First-principles data

Task: estimate the LDA result for MoCrIr6 in P4/mmm.
Answer: density of states within about 0.2 eV of the Fermi level 0.669 states/eV per atom, spin polarisation near the Fermi level 40.94 % and largest spin moment on one atom 1.959 μB

Q: What does SevenNet-0 (machine-learned potential) give for V2InN in P63/mmc?
A: The elastic constant C44 is 32.36 GPa, the Poisson's ratio (Hill average) is 0.366, the longitudinal speed of sound in a polycrystal is 4.728 km/s, the transverse speed of sound in a polycrystal is 2.176 km/s and the elastic Debye temperature is 306.5 K.

Q: What does OFR2 give for CaInSb in P6_3/mmc (external pressure of 2 GPa)?
A: The density of states within about 0.2 eV of the Fermi level is 0.464 states/eV per atom.

Task: estimate the HSE12 result for Cs2Cd2PBi in P4mm.
Answer: computed smallest direct gap 0.713 eV